Computed values

[HISS] Y4BSeS2 (Imma, #74), ordered Imma structure with 62% unlike-atom pairs (remark: doubtful: it includes the strain energy of another functional's geometry): energy per atom referenced to the Cmmm atomic arrangement = 120.2 meV per atom